DFT results

orthorhombic Zr<sub>5</sub>Ge<sub>2</sub>Bi<sub>2</sub> [Cmce]; r2SCAN+rVV10; calculated E<sub>gap</sub>: 0.00 eV
AgCdInSe3 [C2221]; an optimally tuned hybrid with spin-orbit coupling; calculated E<sub>gap</sub>: 1.29 eV
CaCo2O4 [Pnma]; r2SCAN+rVV10; calculated E<sub>gap</sub>: 1.28 eV
In3AsP2 [Cc]; DFT-HSE06; calculated E<sub>gap</sub>: 1.02 eV